Within transition-state theory on rev-vdW-DF2 on r2SCAN+rVV10 geometries, one NH3 molecule on free-standing graphene with a six-atom hole (one ring) whose 6 rim atoms are replaced by N (remark: not checked against measurements; rough, by a factor of ten or more; no tunnelling) is found to have a log10 of the number of permeation-barrier crossings per pore per second from feed gas at 1 bar and 25 °C of 3.3 and a log10 of the number of permeation-barrier crossings per pore per second from feed gas at 1 bar and 400 °C of 4.2.
Within transition-state theory on RPBE-D3(0) on r2SCAN+rVV10 geometries, one Ar atom on free-standing graphene with a six-atom hole (one ring) whose 6 rim atoms are replaced by N (remark: not checked against measurements; rough, by a factor of ten or more; no tunnelling) is found to have a log10 of the number of permeation-barrier crossings per pore per second from feed gas at 1 bar and 25 °C of -9.7 and a log10 of the number of permeation-barrier crossings per pore per second from feed gas at 1 bar and 400 °C of -0.9.
one nitrogen atom on suspended defect-free graphene was studied in transition-state theory on RPBE-D3(0) on r2SCAN+rVV10 geometries (remark: not checked against measurements; bonds of the sheet break open; the atom probably desorbs more easily than it passes; rough, by a factor of ten or more; no tunnelling), where its log_10[k(25 °C)/s⁻¹] for crossing the sheet-penetration barrier from the site where it lands equals -58.5 and its log_10[k(400 °C)/s⁻¹] for crossing the sheet-penetration barrier from the site where it lands equals -18.5.
atomic neon (one atom) on freestanding 1L 1H-WS<sub>2</sub> with one vacancy in the top S sublayer was studied in transition-state theory on r2SCAN+rVV10 (remark: not checked against measurements; rough, by a factor of ten or more; no tunnelling), where its log10 of the number of permeation-barrier crossings per pore per second from feed gas at 1 bar and 25 °C equals -149.5, its log10(A/s⁻¹) for barrier crossing through the sheet, per pore, from the gas at 1 bar and 25 °C equals 5.3, its log10 of the number of permeation-barrier crossings per pore per second from feed gas at 1 bar and 400 °C equals -62.9 and its log10(A/s⁻¹) for barrier crossing through the sheet, per pore, from the gas at 1 bar and 400 °C equals 5.6.
Within transition-state theory on rev-vdW-DF2 on r2SCAN+rVV10 geometries, an isolated Ne atom on suspended monolayer h-BN with one N monovacancy (the relaxed defect's two sides differ, and one is called the upper) (remark: not checked against measurements; rough, by a factor of ten or more; no tunnelling) is found to have a log10 of the number of permeation-barrier crossings per pore per second from feed gas at 1 bar and 25 °C of -95.1 and a log10 of the number of permeation-barrier crossings per pore per second from feed gas at 1 bar and 400 °C of -38.8.
Within transition-state theory on RPBE-D3(0) on r2SCAN+rVV10 geometries, one Xe atom on free-standing monolayer h-BN with a ten-atom hole (two fused rings) whose 8 rim atoms each carry one H (the relaxed defect's two sides differ, and one is called the upper) (remark: not checked against measurements; rough, by a factor of ten or more; no tunnelling) is found to have a log10 of the number of permeation-barrier crossings per pore per second from feed gas at 1 bar and 25 °C of 1.4 and a log10 of the number of permeation-barrier crossings per pore per second from feed gas at 1 bar and 400 °C of 4.1.
Within transition-state theory on r2SCAN+rVV10, one Ne atom on free-standing monolayer 1H-MoS2 with one Mo vacancy (remark: not checked against measurements; rough, by a factor of ten or more; no tunnelling) is found to have a log10 of the number of permeation-barrier crossings per pore per second from feed gas at 1 bar and 25 °C of -34.3, a log10(A/s⁻¹) for barrier crossing through the sheet, per pore, from the gas at 1 bar and 25 °C of 5.8, a log10 of the number of permeation-barrier crossings per pore per second from feed gas at 1 bar and 400 °C of -11.7 and a log10(A/s⁻¹) for barrier crossing through the sheet, per pore, from the gas at 1 bar and 400 °C of 6.0.
a single CH<sub>4</sub> molecule interacting with a perfect freestanding hexagonal SiO<sub>2</sub> bilayer was studied in transition-state theory on HSE06-D3(BJ) on r2SCAN+rVV10 geometries (remark: not checked against measurements; rough, by a factor of ten or more; no tunnelling), where its log10 of the number of permeation-barrier crossings per pore per second from feed gas at 1 bar and 25 °C equals -29.4 and its log10 of the number of permeation-barrier crossings per pore per second from feed gas at 1 bar and 400 °C equals -10.1.
a single H<sub>2</sub>O molecule on freestanding ML h-BN with one O-substituted nanopore (central N + 3 nearest neighbors removed, 6 edge atoms replaced) was studied in transition-state theory on RPBE-D3(0) on r2SCAN+rVV10 geometries (remark: not checked against measurements; rough, by a factor of ten or more; no tunnelling), where its log10 of the number of permeation-barrier crossings per pore per second from feed gas at 1 bar and 25 °C equals -9.4 and its log10 of the number of permeation-barrier crossings per pore per second from feed gas at 1 bar and 400 °C equals -1.6.
one Ar atom on free-standing monolayer h-BN with a triangular nine-atom hole (six B and three N) whose 9 rim atoms each carry one H was studied in transition-state theory on RPBE-D3(0) on r2SCAN+rVV10 geometries (remark: not checked against measurements; rough, by a factor of ten or more; no tunnelling), where its log10 of the number of permeation-barrier crossings per pore per second from feed gas at 1 bar and 25 °C equals 5.6 and its log10 of the number of permeation-barrier crossings per pore per second from feed gas at 1 bar and 400 °C equals 6.2.
one Ar atom on free-standing pristine hexagonal bilayer SiO2 was studied in transition-state theory on r2SCAN+rVV10 (remark: not checked against measurements; rough, by a factor of ten or more; no tunnelling), where its log10 of the number of permeation-barrier crossings per pore per second from feed gas at 1 bar and 25 °C equals -12.5, its log10(A/s⁻¹) for barrier crossing through the sheet, per pore, from the gas at 1 bar and 25 °C equals 5.6, its log10 of the number of permeation-barrier crossings per pore per second from feed gas at 1 bar and 400 °C equals -2.2 and its log10(A/s⁻¹) for barrier crossing through the sheet, per pore, from the gas at 1 bar and 400 °C equals 5.8.
one He atom on free-standing monolayer 1T-HfS2 with one S vacancy in the upper face was studied in transition-state theory on RPBE-D3(0) on r2SCAN+rVV10 geometries (remark: not checked against measurements; rough, by a factor of ten or more; no tunnelling), where its log10 of the number of permeation-barrier crossings per pore per second from feed gas at 1 bar and 25 °C equals -33.7 and its log10 of the number of permeation-barrier crossings per pore per second from feed gas at 1 bar and 400 °C equals -11.2.